DFT results

Calculations on the Ca_Hf–Ta_Hf center in monoclinic hafnium(IV) oxide (most favourable atomic arrangement for each defect charge) with r2SCAN meta-GGA (remark: not checked against measurements) yield a relaxation volume of the defect with charge -1, electron chemical potential at the VBM of 4.4 Å³, a relaxation volume for q = -1, EF at the CBM of 3.6 Å³, a formation energy shift per percent of tensile biaxial (001) strain, q = -1, at EF = EV of -111 meV/% and a strain derivative of the defect formation energy under uniaxial tension along [100], charge state -1, Fermi level at the VBM of -71 meV/%.